Formula & Space group & Case & Theory & Remark & Result \\
\hline
tetragonal MnMoCo$_{6}$Ga$_{4}$ & I4/mmm & - & PBEsol & - & ρ 9.224 g/cc; nearest-neighbor distance averaged over all atoms 2.474 Å; cell parameter a 4.066 Å; length of lattice vector c 17.06 Å; mean Mo-site bond distance (CN = 8) 2.477 Å \\
Sc4InN5 & I4/m & - & MACE-MPA-0 (machine-learned potential) & - & arithmetic mean of the Voigt and Reuss shear moduli 139.1 GPa; E$_{VRH}$ 333.3 GPa; single-crystal elastic constant C11 356.3 GPa; single-crystal elastic constant C12 94.59 GPa; single-crystal elastic constant C13 101.3 GPa; single-crystal elastic constant C33 349.0 GPa \\
BeCd3Te3S & R3m & - & PET-OMAD-S (machine-learned potential) & - & single-crystal elastic constant C44 14.26 GPa; VRH Poisson's ratio 0.346; longitudinal acoustic velocity (polycrystalline average) 3.547 km/s; v$_{t}$ (polycrystal) 1.723 km/s; elastic Debye temperature θ$_{D}$ 189.1 K \\
monoclinic ordered Sn$_{0.75}$Ge$_{0.25}$Te & P2/c & - & LDA & - & median optical excitation energy 1.405 eV \\
rhombohedral InAl$_{4}$N$_{2}$P$_{3}$ & R3m & +1% biaxial strain parallel to (0001) & r2SCAN & - & E(ε) − E(0) 2.304 meV/atom; ⟨σ$_{∥}$⟩ (tension positive) 2.162 GPa \\
rhombohedral LuAsO$_{3}$ & R3m & - & HSE06 & - & theoretical band gap 5.59 eV \\
rhombohedral Sc$_{2}$CI$_{2}$ & R-3m & input structure in space group C2/m & SCAN+rVV10 & - & V/N 23.3 A^3/atom \\
monoclinic C4H12AuN2O6 & C2/c & on the lattice of C4H12CuN2O6 & rVV10 & - & lowest Γ-point phonon frequency excluding acoustic modes (imaginary reported as negative) 40.72 cm^-1 \\
tetragonal MnCoFe$_{2}$ & P4/mmm & - & LDA & - & net magnetic moment μ 1.64 μB per atom \\
Ba2PbTe3 & P-3m1 & +2% biaxial strain in the (0001) plane & HSE06 & - & cell parameter a 4.957 Å; length of lattice vector c 11.64 Å; ρ 5.795 g/cc; nearest-neighbor distance averaged over all atoms 3.433 Å; d$_{min}$(Te–first shell) 3.357 Å; largest Te–ligand distance in the first coordination shell 3.515 Å \\
cubic TiIrCu$_{4}$ & F-43m & +2.4% biaxial strain parallel to (001) & r2SCAN & - & electronic density of states near the Fermi level (within about 0.2 eV) 0.783 states/eV per atom; ⟨σ$_{∥}$⟩ (tension positive) 7.255 GPa \\
tetragonal MoZn & I4/mmm & - & r2SCAN+rVV10 & - & V/N 14.7 A^3/atom \\
tetragonal LaAlO & P4/nmm & +2% biaxial strain parallel to (001) & LDA & - & electronic density of states near the Fermi level (within about 0.2 eV) 0.559 states/eV per atom \\
triclinic C$_{20}$H$_{14}$N$_{4}$ & P-1 & at a pressure of 1.5 GPa & HSE06+D3 & - & cell parameter a 5.516 Å; unit cell dimension b 7.730 Å; length of lattice vector c 8.312 Å; ρ 1.520 g/cc; nearest-neighbor distance averaged over all atoms 1.156 Å; d$_{min}$(C–first shell) 1.076 Å \\
monoclinic Sn$_{6}$Se$_{5}$ & C2/m & in the unit cell of Pb$_{6}$Se$_{5}$ & HSE06 & - & electronic density of states near the Fermi level (within about 0.4 eV) 0.310 states/eV per atom \\
rhombohedral BaSrRhPb & R3m & - & PBEsol & doubtful & mean magnitude of the group velocity on the Fermi surface 2.998 10⁵ m/s \\
tetragonal La$_{2}$Pt$_{5}$Si$_{2}$ & P4/mmm & in the unit cell of Y$_{2}$Pt$_{5}$Si$_{2}$ & PET-OMat-S (machine-learned potential) & - & compression modulus 193 GPa \\
hexagonal RbTiBr$_{3}$ & P6$_{3}$/mmc & -0.8% biaxial strain parallel to (11-20) & r2SCAN & doubtful & electron spin polarization in an energy window around E$_{F}$ 79.84 % \\
cubic Nb$_{3}$W$_{5}$ & Im-3m & -2.4% biaxial strain parallel to (001) & HSE06 & - & V/N 16.0 A^3/atom \\
rhombohedral Pd$_{3}$Si$_{4}$ & R-3m & +2.4% biaxial strain parallel to (0001) & PBEsol & - & V/N 16.0 A^3/atom \\
cubic ordered Zr$_{0.5}$Ti$_{0.5}$Co & Fm-3m & - & EAM (force field) & - & V/N 15.0 A^3/atom \\
trigonal AgNi$_{8}$CuSn$_{2}$ & P3m1 & - & PET-OMat-S (machine-learned potential) & - & ΔH$_{f}$ 0.03 eV atom⁻¹ \\
HfFeBC & P4/nmm & - & LDA & not the ground state & net magnetic moment μ 0.29 μB per atom \\
trigonal Sn$_{6}$GeSi$_{5}$ & P3m1 & - & WC & doubtful: it includes the strain energy of another functional's geometry & ΔH$_{f}$ 0.14 eV atom⁻¹ \\